Relaxed structures from a DFT study of Sb on Rh's site at the 1/2⟨110⟩ edge dislocation in Rh (Fm-3m)

They can include metastable forms and reference structures, such as a clean host or a free molecule. Learned potentials proposed many of the starting structures, and made any amorphous part.

The defect in the dipole's cell (Rh743Sb), relaxed in PBEsol with the first 510 atoms held:
744
Lattice="41.6992 0 0 0.0692 26.1953 2.3156 0 0 9.2623" pbc="T T T"
Rh 16.78 1.034 0.742
Rh 36.153 1.019 0.745
Rh 14 1.176 0.719
Rh 38.925 1.153 0.724
Rh 0.006 1.285 0.7
Rh 11.214 1.309 0.691
Rh 2.791 1.379 0.671
Rh 5.601 1.407 0.656
Rh 8.422 1.389 0.664
Rh 22.491 7.32 0.716
Rh 25.157 7.276 0.715
Rh 27.825 7.275 0.715
Rh 30.493 7.317 0.715
Rh 19.832 7.403 0.717
Rh 33.156 7.396 0.716
Rh 17.188 7.516 0.725
Rh 35.806 7.503 0.72
Rh 38.43 7.634 0.739
Rh 14.578 7.658 0.751
Rh 12.017 7.824 0.811
Rh 41.007 7.792 0.788
Rh 1.848 7.905 0.868
Rh 4.384 7.889 0.949
Rh 9.481 7.899 0.9
Rh 6.939 7.875 0.963
Rh 7.033 3.547 1.344
Rh 12.718 3.399 1.441
Rh 1.308 3.503 1.411
Rh 9.903 3.521 1.391
Rh 4.162 3.551 1.354
Rh 37.447 3.234 1.481
Rh 15.493 3.253 1.474
Rh 40.213 3.371 1.452
Rh 21.224 9.548 1.485
Rh 23.859 9.484 1.477
Rh 26.498 9.463 1.474
Rh 29.138 9.481 1.477
Rh 31.776 9.541 1.483
Rh 18.597 9.649 1.496
Rh 34.407 9.638 1.492
Rh 15.987 9.783 1.515
Rh 37.022 9.764 1.509
Rh 13.395 9.936 1.548
Rh 39.62 9.91 1.537
Rh 16.181 16.405 1.539
Rh 36.844 16.389 1.54
Rh 0.509 10.043 1.577
Rh 3.093 10.103 1.615
Rh 5.663 10.103 1.632
Rh 8.229 10.099 1.623
Rh 10.809 10.058 1.59
Rh 13.569 16.535 1.557
Rh 39.457 16.518 1.558
Rh 0.388 16.619 1.567
Rh 10.941 16.633 1.568
Rh 3.026 16.684 1.574
Rh 5.665 16.708 1.577
Rh 8.304 16.691 1.575
Rh 5.607 5.671 1.94
Rh 2.731 5.662 2.002
Rh 8.459 5.662 1.965
Rh 11.401 5.601 2.108
Rh 16.992 5.339 2.244
Rh 35.967 5.327 2.25
Rh 14.24 5.472 2.208
Rh 38.702 5.452 2.223
Rh 41.498 5.583 2.156
Rh 22.575 11.704 2.241
Rh 25.194 11.664 2.229
Rh 27.812 11.662 2.229
Rh 30.432 11.698 2.241
Rh 7.062 25.436 2.25
Rh 19.714 5.225 2.262
Rh 33.25 5.219 2.264
Rh 19.958 11.789 2.258
Rh 33.052 11.78 2.257
Rh 17.351 11.916 2.278
Rh 35.662 11.901 2.276
Rh 38.263 12.043 2.299
Rh 14.754 12.065 2.305
Rh 12.157 12.201 2.336
Rh 40.862 12.181 2.328
Rh 14.976 18.669 2.328
Rh 38.056 18.652 2.33
Rh 1.667 18.846 2.336
Rh 12.33 18.779 2.334
Rh 40.704 18.763 2.335
Rh 4.334 18.893 2.336
Rh 7.002 18.897 2.336
Rh 9.669 18.858 2.336
Rh 37.693 25.135 2.309
Rh 15.367 25.154 2.306
Rh 12.598 25.284 2.283
Rh 40.458 25.262 2.287
Rh 1.52 25.368 2.266
Rh 4.286 25.429 2.251
Rh 9.834 25.385 2.261
Rh 1.765 12.274 2.36
Rh 4.365 12.309 2.383
Rh 6.959 12.308 2.386
Rh 9.555 12.281 2.368
Rh 15.391 1.105 3.046
Rh 37.538 1.086 3.05
Rh 12.607 1.247 3.021
Rh 40.314 1.221 3.028
Rh 1.398 1.339 3
Rh 4.191 1.401 2.976
Rh 7.014 1.404 2.972
Rh 9.82 1.358 2.991
Rh 23.824 7.293 3.031
Rh 26.491 7.27 3.03
Rh 29.16 7.291 3.031
Rh 21.16 7.357 3.032
Rh 31.826 7.352 3.031
Rh 34.484 7.447 3.033
Rh 18.507 7.456 3.035
Rh 15.878 7.583 3.05
Rh 37.122 7.566 3.042
Rh 34.305 14.039 3.05
Rh 13.291 7.742 3.093
Rh 39.725 7.71 3.074
Rh 0.58 7.864 3.14
Rh 18.713 14.05 3.051
Rh 16.117 14.2 3.079
Rh 36.904 14.182 3.078
Rh 13.514 14.338 3.102
Rh 39.507 14.319 3.099
Rh 0.423 14.427 3.116
Rh 10.9 14.44 3.12
Rh 3.044 14.491 3.131
Rh 5.663 14.512 3.139
Rh 8.281 14.496 3.134
Rh 13.798 20.905 3.111
Rh 39.245 20.887 3.111
Rh 0.26 20.987 3.099
Rh 11.084 21.003 3.098
Rh 2.967 21.057 3.092
Rh 5.671 21.086 3.089
Rh 8.376 21.067 3.091
Rh 3.115 7.908 3.229
Rh 10.748 7.88 3.169
Rh 5.66 7.875 3.282
Rh 8.213 7.888 3.255
Rh 2.727 3.541 3.696
Rh 5.598 3.55 3.658
Rh 8.47 3.543 3.677
Rh 11.318 3.47 3.736
Rh 16.875 3.184 3.803
Rh 36.07 3.17 3.808
Rh 14.108 3.325 3.774
Rh 38.828 3.302 3.783
Rh 41.604 3.441 3.75
Rh 22.541 9.511 3.796
Rh 25.179 9.468 3.791
Rh 27.818 9.467 3.79
Rh 30.457 9.506 3.795
Rh 19.909 9.594 3.805
Rh 33.093 9.586 3.803
Rh 17.29 9.713 3.82
Rh 35.717 9.698 3.815
Rh 38.323 9.835 3.837
Rh 14.689 9.859 3.846
Rh 17.48 16.331 3.841
Rh 35.545 16.317 3.842
Rh 1.567 23.199 3.843
Rh 9.782 23.215 3.841
Rh 4.304 23.256 3.836
Rh 7.043 23.263 3.835
Rh 12.102 10.006 3.884
Rh 40.914 9.983 3.872
Rh 1.802 10.084 3.913
Rh 4.38 10.106 3.942
Rh 6.945 10.101 3.946
Rh 9.517 10.087 3.924
Rh 14.877 16.474 3.865
Rh 38.149 16.457 3.866
Rh 12.256 16.589 3.879
Rh 40.77 16.573 3.879
Rh 1.706 16.656 3.886
Rh 4.346 16.701 3.892
Rh 6.985 16.704 3.892
Rh 9.623 16.667 3.887
Rh 15.274 23.003 3.876
Rh 37.778 22.985 3.877
Rh 12.524 23.124 3.856
Rh 40.526 23.104 3.858
Rh 9.921 5.642 4.338
Rh 4.181 5.672 4.271
Rh 7.027 5.668 4.258
Rh 1.252 5.631 4.398
Rh 15.623 5.404 4.545
Rh 12.839 5.542 4.488
Rh 40.089 5.519 4.515
Rh 26.503 11.659 4.543
Rh 18.355 5.279 4.57
Rh 34.607 5.27 4.573
Rh 37.33 5.388 4.554
Rh 21.266 11.741 4.565
Rh 23.885 11.679 4.55
Rh 29.122 11.675 4.55
Rh 31.743 11.733 4.564
Rh 18.653 11.848 4.583
Rh 34.359 11.836 4.581
Rh 16.052 11.989 4.606
Rh 36.964 11.971 4.602
Rh 13.456 12.138 4.636
Rh 39.562 12.115 4.629
Rh 16.289 18.604 4.635
Rh 36.742 18.589 4.638
Rh 13.655 18.728 4.648
Rh 39.378 18.711 4.65
Rh 13.981 25.221 4.61
Rh 39.076 25.2 4.614
Rh 0.14 25.319 4.592
Rh 11.216 25.34 4.587
Rh 2.901 25.405 4.573
Rh 5.673 25.44 4.565
Rh 8.449 25.417 4.569
Rh 0.464 12.235 4.659
Rh 10.856 12.248 4.668
Rh 3.066 12.298 4.689
Rh 5.662 12.311 4.703
Rh 8.256 12.3 4.695
Rh 0.334 18.808 4.651
Rh 11.001 18.823 4.651
Rh 3 18.874 4.652
Rh 5.669 18.9 4.652
Rh 8.336 18.883 4.652
Rh 0.006 1.285 5.331
Rh 11.214 1.309 5.322
Rh 2.791 1.379 5.302
Rh 5.601 1.407 5.287
Rh 8.422 1.389 5.295
Rh 22.491 7.32 5.347
Rh 25.157 7.276 5.346
Rh 27.825 7.275 5.346
Rh 30.493 7.317 5.347
Rh 19.832 7.403 5.348
Rh 33.156 7.396 5.347
Rh 20.012 13.984 5.35
Rh 16.78 1.034 5.373
Rh 36.153 1.019 5.376
Rh 14 1.176 5.35
Rh 38.925 1.153 5.355
Rh 17.188 7.516 5.356
Rh 35.806 7.503 5.351
Rh 38.43 7.634 5.37
Rh 14.578 7.658 5.382
Rh 12.017 7.824 5.443
Rh 41.007 7.792 5.419
Rh 33.005 13.975 5.351
Rh 17.415 14.124 5.381
Rh 35.604 14.11 5.38
Rh 14.817 14.272 5.407
Rh 38.204 14.253 5.405
Rh 12.208 14.394 5.427
Rh 40.813 14.378 5.423
Rh 1.733 14.465 5.44
Rh 9.59 14.474 5.443
Rh 15.16 20.847 5.436
Rh 37.885 20.829 5.435
Rh 40.603 20.94 5.42
Rh 1.614 21.026 5.41
Rh 9.729 21.04 5.409
Rh 12.44 20.958 5.419
Rh 4.32 21.077 5.406
Rh 7.023 21.083 5.405
Rh 1.848 7.905 5.5
Rh 9.481 7.899 5.531
Rh 4.354 14.506 5.452
Rh 6.972 14.509 5.454
Rh 4.384 7.889 5.58
Rh 6.939 7.875 5.594
Rh 1.308 3.503 6.042
Rh 7.033 3.547 5.975
Rh 9.903 3.521 6.022
Rh 4.162 3.551 5.985
Rh 37.447 3.234 6.112
Rh 15.493 3.252 6.105
Rh 12.718 3.399 6.072
Rh 40.213 3.371 6.083
Rh 21.224 9.548 6.116
Rh 23.859 9.484 6.108
Rh 26.498 9.463 6.105
Rh 29.138 9.481 6.108
Rh 31.776 9.541 6.114
Rh 18.597 9.649 6.127
Rh 34.407 9.638 6.123
Rh 15.987 9.783 6.147
Rh 37.022 9.764 6.14
Rh 5.673 23.266 6.15
Rh 13.395 9.936 6.179
Rh 39.62 9.91 6.169
Rh 0.509 10.043 6.208
Rh 3.093 10.103 6.246
Rh 10.809 10.058 6.221
Rh 16.181 16.405 6.17
Rh 36.844 16.389 6.171
Rh 13.569 16.535 6.188
Rh 39.457 16.518 6.189
Rh 0.388 16.619 6.198
Rh 10.941 16.633 6.199
Rh 3.026 16.684 6.205
Rh 5.665 16.708 6.208
Rh 8.304 16.691 6.206
Rh 39.153 23.047 6.183
Rh 13.897 23.066 6.181
Rh 0.198 23.155 6.166
Rh 2.935 23.233 6.154
Rh 8.413 23.245 6.153
Rh 11.152 23.174 6.163
Rh 5.663 10.103 6.263
Rh 8.229 10.099 6.254
Rh 2.731 5.662 6.633
Rh 5.607 5.671 6.571
Rh 8.459 5.662 6.597
Rh 11.401 5.601 6.739
Rh 14.24 5.472 6.839
Rh 41.498 5.583 6.787
Rh 19.714 5.225 6.893
Rh 33.25 5.219 6.895
Rh 16.992 5.339 6.875
Rh 35.967 5.327 6.881
Rh 38.702 5.452 6.854
Rh 22.575 11.704 6.872
Rh 25.194 11.664 6.86
Rh 27.812 11.662 6.861
Rh 30.432 11.698 6.872
Rh 19.958 11.789 6.889
Rh 33.052 11.78 6.888
Rh 17.351 11.916 6.909
Rh 35.662 11.901 6.907
Rh 38.263 12.043 6.93
Rh 14.754 12.065 6.936
Rh 37.693 25.135 6.94
Rh 15.367 25.154 6.937
Rh 12.598 25.284 6.914
Rh 40.458 25.262 6.919
Rh 1.52 25.368 6.897
Rh 4.286 25.429 6.883
Rh 7.062 25.436 6.881
Rh 9.834 25.385 6.892
Rh 12.157 12.201 6.967
Rh 40.862 12.181 6.959
Rh 1.765 12.274 6.991
Rh 4.365 12.309 7.014
Rh 6.959 12.308 7.017
Rh 9.555 12.281 6.999
Rh 14.976 18.669 6.959
Rh 38.056 18.652 6.961
Rh 1.667 18.846 6.967
Rh 12.33 18.779 6.965
Rh 40.704 18.763 6.967
Rh 4.334 18.893 6.967
Rh 7.002 18.897 6.967
Rh 9.669 18.858 6.967
Rh 1.398 1.339 7.631
Rh 4.191 1.401 7.607
Rh 7.014 1.404 7.603
Rh 9.82 1.358 7.622
Rh 15.391 1.105 7.677
Rh 37.538 1.086 7.681
Rh 12.607 1.247 7.652
Rh 40.314 1.221 7.659
Rh 23.824 7.293 7.662
Rh 26.491 7.27 7.661
Rh 29.16 7.291 7.662
Rh 21.16 7.357 7.663
Rh 31.826 7.352 7.662
Rh 34.484 7.447 7.663
Rh 18.507 7.456 7.666
Rh 15.878 7.583 7.681
Rh 37.122 7.566 7.673
Rh 13.291 7.742 7.723
Rh 39.725 7.71 7.705
Rh 34.305 14.039 7.682
Rh 18.713 14.05 7.682
Rh 16.117 14.2 7.711
Rh 36.904 14.182 7.709
Rh 13.514 14.338 7.733
Rh 39.507 14.319 7.73
Rh 0.423 14.427 7.747
Rh 13.798 20.905 7.742
Rh 39.245 20.887 7.742
Rh 0.26 20.987 7.73
Rh 11.084 21.003 7.729
Rh 2.967 21.057 7.723
Rh 5.671 21.086 7.721
Rh 8.376 21.067 7.722
Rh 0.58 7.864 7.771
Rh 10.748 7.88 7.8
Rh 10.9 14.44 7.751
Rh 3.044 14.491 7.762
Rh 5.663 14.512 7.77
Rh 8.281 14.496 7.765
Rh 3.115 7.909 7.86
Rh 5.66 7.875 7.913
Rh 8.213 7.888 7.885
Rh 2.727 3.541 8.327
Rh 5.598 3.55 8.288
Rh 8.47 3.543 8.308
Rh 16.874 3.183 8.434
Rh 36.07 3.17 8.439
Rh 14.108 3.325 8.405
Rh 38.828 3.302 8.414
Rh 41.604 3.441 8.381
Rh 11.318 3.469 8.366
Rh 22.541 9.511 8.427
Rh 25.179 9.468 8.421
Rh 27.818 9.467 8.421
Rh 30.457 9.506 8.426
Rh 19.909 9.594 8.436
Rh 33.093 9.586 8.434
Rh 35.717 9.698 8.446
Rh 17.29 9.713 8.451
Rh 38.323 9.835 8.468
Rh 14.689 9.859 8.477
Rh 12.102 10.006 8.515
Rh 40.914 9.983 8.503
Rh 1.802 10.084 8.544
Rh 17.48 16.331 8.471
Rh 35.545 16.317 8.473
Rh 14.877 16.474 8.496
Rh 38.149 16.457 8.497
Rh 12.256 16.589 8.51
Rh 40.77 16.573 8.51
Rh 1.706 16.656 8.517
Rh 4.346 16.701 8.523
Rh 6.985 16.704 8.523
Rh 9.623 16.667 8.518
Rh 15.274 23.003 8.507
Rh 37.778 22.985 8.508
Rh 12.524 23.124 8.487
Rh 40.526 23.104 8.489
Rh 1.567 23.199 8.474
Rh 9.782 23.215 8.472
Rh 4.304 23.256 8.467
Rh 7.043 23.263 8.466
Rh 4.38 10.106 8.573
Rh 6.945 10.101 8.577
Rh 9.517 10.087 8.555
Rh 4.181 5.672 8.902
Rh 7.027 5.668 8.889
Rh 1.251 5.631 9.029
Rh 9.921 5.642 8.969
Rh 12.839 5.542 9.119
Rh 40.089 5.519 9.145
Rh 18.355 5.279 9.201
Rh 34.607 5.27 9.204
Rh 15.623 5.404 9.176
Rh 37.33 5.388 9.185
Rh 21.266 11.741 9.196
Rh 23.885 11.679 9.181
Rh 26.503 11.659 9.174
Rh 29.122 11.675 9.181
Rh 31.743 11.733 9.195
Rh 18.653 11.848 9.214
Rh 34.359 11.836 9.212
Rh 16.052 11.989 9.237
Rh 36.964 11.971 9.233
Rh 13.981 25.221 9.241
Rh 39.076 25.2 9.245
Rh 0.14 25.319 9.223
Rh 11.216 25.34 9.218
Rh 2.901 25.405 9.204
Rh 5.673 25.44 9.196
Rh 8.449 25.417 9.2
Rh 13.456 12.138 9.266
Rh 39.562 12.115 9.259
Rh 0.464 12.235 9.29
Rh 10.856 12.248 9.299
Rh 3.066 12.298 9.32
Rh 5.662 12.311 9.334
Rh 8.256 12.3 9.326
Rh 16.289 18.604 9.266
Rh 36.742 18.589 9.269
Rh 13.655 18.728 9.279
Rh 39.378 18.711 9.28
Rh 0.334 18.808 9.282
Rh 11.001 18.823 9.282
Rh 3 18.874 9.282
Rh 5.669 18.9 9.283
Rh 8.336 18.883 9.282
Rh 20.012 13.984 9.981
Rh 33.005 13.975 9.982
Rh 17.415 14.124 10.012
Rh 35.604 14.11 10.011
Rh 14.817 14.272 10.038
Rh 38.204 14.253 10.035
Rh 1.614 21.026 10.041
Rh 9.729 21.04 10.04
Rh 12.44 20.958 10.05
Rh 4.32 21.078 10.036
Rh 7.023 21.083 10.036
Rh 12.208 14.394 10.057
Rh 40.813 14.378 10.054
Rh 1.733 14.465 10.071
Rh 4.354 14.506 10.083
Rh 6.972 14.509 10.085
Rh 9.59 14.474 10.074
Rh 15.16 20.847 10.066
Rh 37.885 20.829 10.066
Rh 40.603 20.94 10.051
Rh 39.153 23.047 10.813
Rh 13.897 23.066 10.812
Rh 0.198 23.155 10.796
Rh 2.935 23.233 10.785
Rh 8.413 23.245 10.784
Rh 11.152 23.174 10.794
Rh 5.673 23.266 10.781
Rh 25.084 0.727 0.787
Rh 27.861 0.726 0.787
Rh 22.31 0.796 0.778
Rh 30.632 0.794 0.778
Rh 19.545 0.907 0.761
Rh 33.394 0.9 0.762
Rh 23.943 16.062 1.437
Rh 26.51 16.055 1.426
Rh 29.078 16.055 1.439
Rh 23.74 2.929 1.52
Rh 26.478 2.894 1.522
Rh 29.215 2.928 1.521
Rh 20.998 3.011 1.512
Rh 31.954 3.007 1.514
Rh 18.25 3.122 1.497
Rh 34.697 3.112 1.501
Rh 21.361 16.121 1.473
Rh 31.661 16.114 1.475
Rh 34.248 16.245 1.512
Rh 18.776 16.255 1.51
Rh 25.24 18.275 2.106
Rh 27.783 18.266 2.11
Rh 30.317 18.247 2.19
Rh 22.705 18.255 2.182
Rh 22.427 5.138 2.269
Rh 25.133 5.087 2.273
Rh 27.834 5.087 2.274
Rh 30.54 5.136 2.27
Rh 20.168 18.372 2.259
Rh 32.857 18.366 2.265
Rh 17.595 18.532 2.307
Rh 35.434 18.519 2.311
Rh 26.539 24.762 2.334
Rh 20.913 24.883 2.349
Rh 32.157 24.879 2.348
Rh 18.136 25.018 2.326
Rh 34.93 25.007 2.327
Rh 23.705 24.783 2.369
Rh 29.37 24.781 2.367
Rh 21.311 13.931 3.02
Rh 23.912 13.871 2.992
Rh 26.507 13.854 2.981
Rh 29.103 13.866 2.993
Rh 31.705 13.923 3.022
Rh 26.473 0.712 3.099
Rh 23.686 0.763 3.103
Rh 29.258 0.762 3.103
Rh 32.019 0.846 3.087
Rh 20.922 0.85 3.086
Rh 18.162 0.971 3.067
Rh 34.775 0.96 3.069
Rh 16.518 20.783 3.128
Rh 36.53 20.767 3.127
Rh 19.271 20.647 3.17
Rh 33.785 20.637 3.163
Rh 22.104 20.525 3.277
Rh 30.967 20.519 3.261
Rh 25.024 20.498 3.403
Rh 28.047 20.493 3.395
Rh 25.229 16.061 3.746
Rh 27.791 16.057 3.747
Rh 25.111 2.904 3.837
Rh 27.844 2.904 3.837
Rh 22.371 2.962 3.833
Rh 30.582 2.96 3.833
Rh 19.625 3.064 3.822
Rh 33.325 3.058 3.824
Rh 22.654 16.081 3.77
Rh 30.368 16.074 3.773
Rh 20.069 16.182 3.807
Rh 32.954 16.174 3.81
Rh 20.78 22.727 3.93
Rh 32.284 22.723 3.927
Rh 18.026 22.869 3.899
Rh 35.031 22.857 3.898
Rh 23.534 22.617 3.978
Sb 26.538 22.594 3.999
Rh 29.536 22.613 3.972
Rh 26.513 18.304 4.408
Rh 29.052 18.243 4.465
Rh 21.437 18.299 4.538
Rh 23.971 18.254 4.457
Rh 31.586 18.294 4.546
Rh 23.781 5.106 4.587
Rh 26.484 5.08 4.59
Rh 29.186 5.105 4.588
Rh 21.073 5.177 4.581
Rh 31.893 5.173 4.582
Rh 34.14 18.444 4.608
Rh 18.887 18.453 4.603
Rh 16.748 25.087 4.632
Rh 36.314 25.072 4.634
Rh 22.297 24.832 4.677
Rh 25.082 24.755 4.697
Rh 27.995 24.754 4.696
Rh 30.776 24.829 4.675
Rh 33.547 24.944 4.653
Rh 19.521 24.951 4.653
Rh 22.612 13.893 5.321
Rh 25.211 13.857 5.299
Rh 27.804 13.854 5.3
Rh 30.403 13.886 5.323
Rh 25.082 0.725 5.412
Rh 27.863 0.725 5.411
Rh 22.307 0.798 5.413
Rh 30.635 0.795 5.412
Rh 19.544 0.908 5.393
Rh 33.395 0.9 5.394
Rh 20.683 20.584 5.528
Rh 32.379 20.576 5.516
Rh 17.888 20.716 5.46
Rh 35.162 20.703 5.457
Rh 23.611 20.495 5.693
Rh 29.462 20.49 5.679
Rh 26.531 20.471 5.784
Rh 20.998 3.011 6.144
Rh 31.954 3.006 6.146
Rh 18.25 3.122 6.129
Rh 34.697 3.112 6.132
Rh 21.361 16.121 6.104
Rh 23.943 16.059 6.071
Rh 26.51 16.061 6.056
Rh 29.078 16.053 6.073
Rh 31.661 16.114 6.106
Rh 34.248 16.245 6.143
Rh 18.776 16.255 6.141
Rh 23.74 2.928 6.152
Rh 26.478 2.892 6.156
Rh 29.214 2.926 6.153
Rh 19.405 22.797 6.231
Rh 33.655 22.789 6.229
Rh 16.646 22.938 6.202
Rh 36.408 22.923 6.202
Rh 22.195 22.662 6.274
Rh 30.872 22.659 6.269
Rh 25.032 22.597 6.359
Rh 28.041 22.592 6.355
Rh 25.236 18.278 6.743
Rh 27.788 18.269 6.748
Rh 30.32 18.25 6.82
Rh 22.703 18.258 6.811
Rh 22.427 5.138 6.9
Rh 25.133 5.087 6.904
Rh 27.835 5.087 6.904
Rh 30.539 5.135 6.901
Rh 20.167 18.371 6.89
Rh 32.858 18.366 6.896
Rh 17.595 18.533 6.939
Rh 35.435 18.519 6.942
Rh 26.539 24.735 7.006
Rh 23.699 24.785 7.002
Rh 29.375 24.783 7
Rh 20.913 24.884 6.979
Rh 32.157 24.88 6.978
Rh 18.136 25.018 6.958
Rh 34.93 25.007 6.959
Rh 23.912 13.87 7.624
Rh 26.507 13.856 7.612
Rh 29.103 13.865 7.625
Rh 26.473 0.727 7.722
Rh 20.926 0.849 7.717
Rh 23.698 0.754 7.73
Rh 29.246 0.753 7.73
Rh 32.015 0.844 7.718
Rh 18.162 0.97 7.698
Rh 34.774 0.96 7.7
Rh 21.311 13.931 7.652
Rh 31.705 13.923 7.653
Rh 19.275 20.647 7.801
Rh 33.781 20.637 7.795
Rh 16.519 20.783 7.76
Rh 36.528 20.767 7.758
Rh 22.118 20.529 7.915
Rh 30.955 20.522 7.897
Rh 25.079 20.498 8.057
Rh 27.987 20.493 8.052
Rh 22.653 16.083 8.4
Rh 25.229 16.063 8.375
Rh 27.791 16.058 8.376
Rh 30.369 16.075 8.403
Rh 20.069 16.182 8.439
Rh 32.954 16.174 8.441
Rh 25.108 2.906 8.47
Rh 27.847 2.905 8.47
Rh 22.37 2.964 8.465
Rh 30.583 2.961 8.466
Rh 19.625 3.064 8.453
Rh 33.325 3.057 8.455
Rh 18.027 22.869 8.53
Rh 35.03 22.857 8.529
Rh 23.584 22.617 8.61
Rh 26.538 22.597 8.645
Rh 29.486 22.613 8.603
Rh 20.79 22.728 8.561
Rh 32.273 22.723 8.558
Rh 26.513 18.295 9.048
Rh 29.055 18.247 9.094
Rh 23.968 18.259 9.085
Rh 23.781 5.107 9.218
Rh 26.484 5.081 9.221
Rh 29.186 5.106 9.219
Rh 21.072 5.178 9.212
Rh 31.894 5.174 9.214
Rh 21.436 18.3 9.17
Rh 31.587 18.295 9.178
Rh 34.141 18.444 9.239
Rh 18.887 18.453 9.234
Rh 25.114 24.749 9.31
Rh 27.963 24.748 9.309
Rh 22.305 24.829 9.308
Rh 30.767 24.826 9.306
Rh 33.544 24.943 9.283
Rh 19.524 24.95 9.284
Rh 16.749 25.087 9.263
Rh 36.313 25.072 9.264
Rh 25.211 13.858 9.931
Rh 27.803 13.855 9.932
Rh 22.612 13.893 9.952
Rh 30.404 13.886 9.953
Rh 32.382 20.576 10.148
Rh 17.888 20.716 10.091
Rh 35.162 20.703 10.088
Rh 20.68 20.584 10.159
Rh 23.597 20.496 10.314
Rh 29.479 20.491 10.298
Rh 26.532 20.498 10.384
Rh 16.646 22.938 10.833
Rh 36.409 22.923 10.833
Rh 25.024 22.606 10.903
Rh 28.052 22.601 10.899
Rh 22.192 22.661 10.891
Rh 30.875 22.659 10.887
Rh 19.404 22.798 10.86
Rh 33.656 22.79 10.858
